Calculated properties

r2SCAN+rVV10 gives orthorhombic Rb2MnTe2 (Ibam, orthorhombic) a net magnetization of 0.00 Bohr magnetons per atom.

DFT-r2SCAN gives UTa3WC5 (R3m) (remark: the magnetic order is undecided) a net magnetization of 0.00 Bohr magnetons per atom.

DFT-r2SCAN gives hexagonal KFeP (P63/mmc, hexagonal) a net magnetization of 0.00 Bohr magnetons per atom.

r2SCAN+rVV10 predicts that monoclinic KNaAu2Se2 (P21/m, monoclinic) has a net magnetization of 0.00 Bohr magnetons per atom.

DFT-r2SCAN predicts that orthorhombic Rb2MoRu3As4 (C222, orthorhombic) has a net magnetization of 0.17 Bohr magnetons per atom.

DFT-r2SCAN predicts that orthorhombic Rb2FeO3 (Cmcm, orthorhombic) has a net magnetization of 0.00 Bohr magnetons per atom.

r2SCAN+rVV10 predicts that HgZn4S5 (I-4) has a net magnetization of 0.00 Bohr magnetons per atom.

DFT-r2SCAN predicts that orthorhombic FeSe (Pnma, orthorhombic) has a net magnetization of 0.00 Bohr magnetons per atom.